First-principles data

AlCoHfRh (P4mm); MACE-MPA-0 (machine-learned potential); C44: 79.46 GPa; Poisson's ratio νH in the Hill approximation: 0.366; polycrystalline longitudinal sound velocity: 4.929 km s⁻¹; polycrystalline transverse sound velocity: 2.267 km s⁻¹; Debye temperature from elastic constants: 311.2 K
GePtZr (F-43m); LDA; C44: 81.93 GPa; Poisson's ratio νH in the Hill approximation: 0.322; polycrystalline longitudinal sound velocity: 4.924 km s⁻¹; polycrystalline transverse sound velocity: 2.521 km s⁻¹; Debye temperature from elastic constants: 316.5 K
GeSi (P-3m1); PBEsol; C44: 42.61 GPa; Poisson's ratio νH in the Hill approximation: 0.233; Vickers hardness (empirical model): 7.942 GPa; polycrystalline longitudinal sound velocity: 6.199 km s⁻¹; polycrystalline transverse sound velocity: 3.657 km s⁻¹; Debye temperature from elastic constants: 435.4 K
AsIn4P3 (I-42m); PET-OMAD-S (machine-learned potential); C44: 40.80 GPa; Poisson's ratio νH in the Hill approximation: 0.291; Vickers hardness (empirical model): 4.550 GPa; polycrystalline longitudinal sound velocity: 4.523 km s⁻¹; polycrystalline transverse sound velocity: 2.457 km s⁻¹; Debye temperature from elastic constants: 275.2 K